Calculated properties

hydroxylated monoclinic (-111) HfO<sub>2</sub> with surface densities of 2.3 × 10¹⁴ cm⁻² terminal OH, 2.3 × 10¹⁴ cm⁻² bridging OH and 2.3 × 10¹⁴ cm⁻² H<sub>2</sub>O, surface Hf atom (bonded to 6 O, and to C of the adsorbate; 2.0 Å below the adsorbate-free surface's top heavy atom) beside intact adsorbed hexafluoroacetylacetone (enol), coverage 0.76 per nm²; HSE06 ΔSCF on r2SCAN+rVV10 geometries (remark: its lab check passed, but had no case like this; its calibration, in a metal, may not carry over; at best metastable, as a reacted form is lower; a bond of the surface opens; less sure for a transition metal in a compound); BE(Hf 4f7/2) relative to E<sub>vac</sub> of the surface prior to adsorption (single-line experimental calibration) 20.94 eV
BiSbTe3 in P2/m, Si on Te's site, an ordered alloy, on the 2n site with 1 Sb + 2 Bi neighbours at a mean 3.04 Å; HSE06 (remark: an unsure finite-size correction; spin-orbit coupling matters here, and is left out; this method missed its lab check); charge-state transition level (−2/0) referenced to the VBM 0.24 eV; charge-state transition level (−2/0) under the CBM 0.40 eV
Rh(100)-mediated conversion of Rh(cyclo[C(CHCH<sub>3</sub>)CHCHCHCH])(1,3-CHD)* to Rh(1,3-CHD)* and cyclo[C(CHCH<sub>3</sub>)CHCHCHCH]*, chd: 1,3-cyclohexadiene; optB88-vdW//rev-vdW-DF2 (remark: the same calculation in rev-vdW-DF2 missed its lab check; a bond is so stretched that an adsorbate may be little more than its pieces; an adsorbate's ring lies on the surface, and has nearly left its metal; the barrier may be far too high, as the path may not begin at the reactant's lowest pose; the path may not begin at the reactant's pose; DFT didn't follow the whole path); reaction barrier measured from the adsorbed reactant 0.43 eV
Ni<sub>3</sub>Si in Pm-3m, no. 221, Ge<sub>Ni</sub>, rich limits set by the pure elements or spontaneous vacancies, ignoring other compounds; r2SCAN (remark: not checked against measurements); solution energy of Ge under Ni-rich conditions, relative to bulk Ge 0.72 eV; solution energy of Ge under Si-rich conditions, relative to bulk Ge 0.14 eV
amorphous Ga2O3, Ga atom (bonded to 4 O; 3.59 Å from the defect) at an O vacancy holding two H (charge 0; as two H on metals; the missing O was bonded to 3 Ga; nearest metals Ga at 1.7 Å, Ga at 2.1 Å, Ga at 2.9 Å, Ga at 3.2 Å and Ga at 3.5 Å); HSE06 on r2SCAN geometries (remark: such values missed their lab check; a learned potential made the glass); ⁷¹Ga QCC (C_Q) -12.6 MHz
β-Si<sub>3</sub>N<sub>4</sub>(0001) carrying 6.0 nm⁻² F and 6.0 nm⁻² NH, one impact of a neutral 50 eV Ar atom, incident along the normal, on a line that passes 0.15 Å from H 0.7 Å above the top and 0.52 Å from N 0.2 Å below the top, slab at 0 K, depths below the host's highest atom, negative above it; r2SCAN molecular dynamics (remark: one trajectory, not a mean); kinetic energy of the substrate at t = 253.4 fs 9.35 eV; kinetic energy of the substrate at t = 335 fs 6.31 eV
the gas-phase ligand exchange Sb(N(CH3)2)3 + AlH3 → SbH(N(CH3)2)2 + AlH2(N(CH3)2); PBE0-D3(BJ)//ωB97X-D3(BJ) (remark: not checked against measurements; the saddle lies below the separated products); singlet TS enthalpy relative to isolated reactants (T = 298 K) -95.8 kJ/mol
amorphous gallium zinc oxide with an atomic Ga:Zn ratio of 5:1, O atom (bonded to 3 Ga; 3.21 Å from the defect) at interstitial H (charge -1; as a hydroxyl; nearest metals Ga at 2.4 Å, Ga at 2.5 Å, Zn at 2.8 Å, Ga at 2.9 Å and Ga at 3.0 Å); HSE06 on r2SCAN geometries (remark: such values missed their lab check; a learned potential made the glass; metals trap two of the electrons; includes a lasting rearrangement of the glass); ¹⁷O quadrupole coupling constant (C_Q) 6.24 MHz
H-passivated GaN(0001), except at the reaction site, reaction Zn(C2H5)2(g) + NH2* → NH(ZnC2H5)* + C2H6(g) (exchange with a surface group; the two bonds swap partners) at a surface Ga atom, H on three top atoms in four, a neighbouring Ga bears H, 1.05 nm² cell; r2SCAN+rVV10 (remark: the saddle covers only a later part of the step; the surface rearranged as it relaxed); ZPE correction to E<sub>a</sub> (initial state of the path as reference) -0.15 eV; ZPE correction to the transition state energy, referenced to the separated reactants -0.09 eV
MoO<sub>2</sub>(C5H7O2)2 on the Mo(110) surface precovered with 9.1 O per nm², 1.75 nm² cell, acac: acetylacetonate; r2SCAN+rVV10//rev-vdW-DF2 (remark: the same calculation in rev-vdW-DF2 missed its lab check on clean surfaces; an adsorbed state may be short-lived); coverage-induced change in adsorption energy from the clean surface (positive if weaker) 0.94 eV
rhombohedral BaTiO3 in R3m, Mo on Ti's site, with the pure elements as reservoirs; r2SCAN with HSE06 band edges (remark: not checked against measurements); ΔH<sub>f</sub> (E<sub>F</sub> = E<sub>VBM</sub> + E<sub>g</sub>/2) 2.32 eV; favoured charge state with the Fermi energy at the middle of the band gap 2 e
HCOOH(ads) → COOH(ads) + H(ads) on Ru(0001) at a CH<sub>3</sub> precoverage of 5.9 nm⁻², 1.02 nm² cell; harmonic transition-state theory on RPBE//rev-vdW-DF2 (remark: any barrier to entering the layer is left out); decadic logarithm of the reactive sticking coefficient at 300 °C in the absence of blocking by the layer -10.6
bare RuO2(110), ordered monolayer of the phosphonic acid C6H7O3P (R-PO(OH)2 → RPO3H* + H*, R = phenyl, H* on a surface anion), 5.1 molecules per nm², 2 per cell; r2SCAN+rVV10 on rev-vdW-DF2 geometries (remark: this kind of calculation missed its lab check; r2SCAN+rVV10's magnetism here may be an artefact; such changes were mostly too negative; not every molecule is bonded to the surface; protons moved, so the layer isn't quite the equation's product; without spin, though the layer may be magnetic); overlayer-induced change in work function ΔW -1.10 eV
a bilayer of GaSe-type GaInS2 (S-In-Ga-S from the bottom) on PtSe2 with its upper layer shifted 1/6 of the cell's long diagonal from AbC CbbC stacking, sites lettered from the bottom, anions in capitals, strained to a common lattice, AbC AccA is at 1/3; r2SCAN+rVV10 (remark: not checked against measurements); energy relative to AbC AccA stacking 50.08 meV per unit cell; interlayer distance between facing atomic planes 3.493 Å; potential step (top vacuum minus bottom vacuum) 438.5 mV
low-density a-InGaZnO<sub>4</sub> model with ρ = 5.24 g·cm⁻³, In atom (with a share of the trapped electrons; neighbours O at 2.07, 2.22, 2.50 and 2.51 Å; nearest metal Zn at 2.54 Å; 1.91 Å from the defect) at an O vacancy with one H 2.5 Å away (charge -1; as H on metal; the missing O was bonded to 1 In and 2 Zn; the metals nearest to the vacant site are Zn at 1.2 Å, In at 1.9 Å, Zn at 2.8 Å, Ga at 3.1 Å and Ga at 3.4 Å); r2SCAN (remark: a learned potential made the glass; metals trap two of the electrons, and in HSE06 such forms are almost never as stable as charge +1); additional s electron count in the atom's sphere compared with its defect-free value 0.23
adsorbate-free Ta(110) surface, ordered monolayer of the phosphonic acid C11H26NO3P (R-PO(OH)2 → RPO3H* + ½ H2, R = 11-aminoundecyl), 4.35 molecules per nm², 1 per cell; r2SCAN+rVV10 on rev-vdW-DF2 geometries (remark: this kind of calculation missed its lab check; such changes were mostly too negative); overlayer-induced change in work function ΔW -2.23 eV